DFT results

When triclinic Ba2MgO14Si4V2 (P1, no. 1) is calculated with r2SCAN+U, the effective mass of electrons in the [1−10] direction is 13 m0.
We ran r²SCAN on CaLa2TiO6 (R-3) and found that its effective mass of electrons in the (001) plane is 2.9 m0 and its electron m* (∥ c) is 2.3 m0.
When monoclinic Cl4CoKRb (P21/m, no. 11) is calculated with r2SCAN+U+rVV10, the electron effective mass me* at 13° from c is 25 m0.
We ran r²SCAN on Cs3Er(PO4)2 (P-3m1) and found that its effective mass of electrons in the (001) plane is 0.52 m0 and its electron m* (∥ c) is 0.56 m0.